Crystal, Symmetry, Case, Theory, Remark, Result
Zr7TaC4 (zirconium tantalum carbide), P3m1, -, HSE06, -, computed bandgap 0.00 eV
intermetallic Ti2Pt2InBi, I-42d, "(110) facet, 4.4-Å-thick slab", r2SCAN, -, ionization potential 4.16 eV
Mo3PdSe8 (molybdenum palladium selenide), R-3, -, HSE06, -, atomic volume 20.0 Å³ per atom
Fe5Si (iron silicide), P-3m1, "(11-20) facet, 5.9-Å-thick slab", r2SCAN, -, D(E) averaged from about 0.2 eV below to about 0.2 eV above E_F 0.623 states/eV per atom; DOS spin polarization near E_F -48.71 %; highest spin moment of any atom 2.800 Bohr magnetons
CaLa2SnN (calcium lanthanum tin nitride), P2/m, "point defect Ti(Sn), sublattice concentration 1/6", PBEsol+DMFT, -, max. long-lived d moment (PM state) 2.068 Bohr magnetons; largest instantaneous d-shell magnetic moment 2.325 Bohr magnetons
AlCl3, R-3, "sheet, 2 layers", rVV10, -, electron affinity 2.78 eV
intermetallic Ti5CuAl4, P4/mmm, "neutral point defect Cu(Ti) (site 2 of 3), relative to the pure elements, supercell of 40 atoms", r2SCAN+rVV10, -, formation energy E_f 0.84 eV
intermetallic Ti2Ru4PtAl3, R3m, "(11-20) facet, 4.3-Å-thick slab", r2SCAN, -, mean distance to the closest neighbouring atom 2.485 Å; slab thickness between the outermost nuclei 2.192 Å; shortest interatomic distance 2.390 Å
Sc2TiZn3, P4/mmm, "(101) surface, 12.3 Å film", PBEsol, -, workfunction 3.66 eV
ZrSn4S7Se3, P3m1, "point defect P(Se) (site 1 of 3), sublattice concentration 1/9", rVV10, "doubtful: the moment doesn't fit the electron count, so bands are partly filled on this k-mesh", computed largest energy gap near the Fermi level 0.249 eV; computed electronic gap between occupied and empty levels 0.000 eV
LaNi2O4 (lanthanum nickel oxide), I41/a, "neutral point defect Vac(O), 28-atom host supercell", CAM-B3LYP, -, computed largest energy gap near the Fermi level 4.409 eV; computed electronic gap between occupied and empty levels 4.409 eV; cell spin magnetic moment 4 Bohr magnetons; highest spin moment of any atom 1.560 Bohr magnetons
Cd6ZnSTe6, P1, -, r2SCAN, -, a-axis lattice constant 4.519 Å; unit cell dimension b 7.831 Å; c lattice constant 13.55 Å
intermetallic Ta2Ti3Nb4, Fmmm, -, HSE06, -, formation energy 0.09 eV atom⁻¹
Ca6O5F, C2/m, -, r2SCAN, -, atomic volume 13.9 Å³ per atom
Pb2Sn2S3Se, P4mm, -, PET-OMat-S (machine-learned potential), -, formation energy -0.49 eV atom⁻¹
intermetallic Mg14CuBi, P-6m2, "point defect Li(Mg) (next to 12 Mg), sublattice concentration 1/28", vdW-DF3-opt1, doubtful: it includes the strain energy of another functional's geometry, substitution energy -0.21 eV
HfTiAuN, Cmcm, "(001) surface, 6.4 Å film", PBEsol, -, γ_surf 1.95 J/m2
intermetallic TiMn2Cd, P4/mmm, -, PBEsol+DMFT, -, max. long-lived d moment (PM state) 2.277 Bohr magnetons; largest instantaneous d-shell magnetic moment 2.844 Bohr magnetons
FrAgGeF6, P312, "neutral point defect F(i), relative to the pure elements, supercell of 27 atoms", PBEsol, -, formation energy E_f -1.11 eV
MnS2 (manganese sulfide), -, sheet, HSE06, -, ionization potential 6.07 eV
RbSnCl3 (rubidium tin chloride), P21/m, "(100) facet, 11.0-Å-thick slab", PBEsol+D3, -, electron affinity 2.42 eV
intermetallic MgLa14Bi, P4/mmm, "neutral point defect Vac(La) (site 1 of 5), 32-atom host supercell", r2SCAN, -, "avg. 1NN radial relaxation around the defect (+ outward, − inward) 0.021 Å; maximum atomic displacement in the host lattice 0.131 Å"
InGaTe3 (indium gallium telluride), P21/c, "(010) facet, 8.1-Å-thick slab", MS2, -, computed bandgap 1.31 eV
CdZn2SeTe2, I-4m2, "(100) surface, 10.7 Å film", PBEsol+D3, -, computed bandgap 1.45 eV